First-principles data

[HSE06 hybrid DFT] fluorine incorporated in place of oxygen in an amorphous In-Ga-O network (In-to-Ga ratio of 1 to 1) (remark: a learned potential made the glass; not checked against measurements; a lower hop is often missed; one hop doesn't show how mobile it is): standard deviation over sites of the lowest single-hop barrier (charge +1, F moves to another place) = 0.71 eV
[HSE06 (relaxed in HSE06)] oxygen interstitial defect in amorphous In-Ga-Zn oxide of metal composition In:Ga:Zn = 2:1:2 (remark: a learned potential made the glass; not checked against measurements; it may sooner change its charge at some sites; a lower hop is often missed): standard deviation over sites of the lowest single-hop barrier (charge -2, the spare oxide ion moves on) = 0.25 eV
[HISS] hydrogen interstitial defect in amorphous In-Ga-Sn oxide of metal composition In:Ga:Sn = 1:1:1 (remark: a learned potential made the glass; not checked against measurements): standard deviation over sites of the lowest single-hop barrier (charge +1, the proton moves to another O) = 0.42 eV
[r2SCAN meta-GGA] interstitial O in amorphous In-Ga-Zn oxide (In:Ga:Zn = 1:3:6) (remark: a learned potential made the glass; not checked against measurements; it may sooner change its charge at some sites; a lower hop is often missed): standard deviation over sites of the lowest single-hop barrier (charge -2, the spare oxide ion moves on) = 0.33 eV
[HSE06 hybrid DFT] one F atom replacing one O atom in a-InGaZnO4 cooled at a rate of 3 K ps⁻¹ (remark: a learned potential made the glass; not checked against measurements; a lower hop is often missed; one hop doesn't show how mobile it is): standard deviation over sites of the lowest single-hop barrier (charge +1, F moves to another place) = 0.71 eV
[HSE06 hybrid DFT] Cl on O's site in amorphous Ga-Zn oxide (Ga:Zn = 5:1) (remark: a learned potential made the glass; not checked against measurements; a lower hop is often missed; one hop doesn't show how mobile it is): standard deviation over sites of the lowest single-hop barrier (charge +1, Cl moves to another place) = 1.00 eV